Simulation summary

In4GaP3Sb2 (space group R3m) (at 8 GPa) was studied in HSE06, where its atomic volume equals 25.2 A^3/atom.
Within r2SCANh, the nickel platinum bromide NiPtBr$_6$ (space group R-3) (remark: not the ground state) is found to have an atomic volume of 24.9 A^3/atom.
Within PBEsol, Al$_2$GaP$_2$As (space group I-4m2) (+4.5% biaxial strain in the (001) plane) is found to have an atomic volume of 22.0 A^3/atom.
Within SevenNet-l3i5 (machine-learned potential), MoRu2Ni (space group P-6m2) is found to have an atomic volume of 13.7 A^3/atom.
the magnesium bismuth oxide MgBiO$_3$ (space group R-3) was studied in HSE06, where its atomic volume equals 13.3 A^3/atom.
Within HSE06, the barium tin germanide Ba$_2$SnGe (space group Amm2) (+1.5% biaxial strain in the (001) plane) is found to have an atomic volume of 37.2 A^3/atom.
Within PBEsol, the calcium mercury copper phosphide Ca$_2$HgCuP$_2$ (space group P-6m2) is found to have an atomic volume of 20.2 A^3/atom.
CsIrS₂ (space group #166) was studied in SOGGA, where its atomic volume equals 21.4 A^3/atom.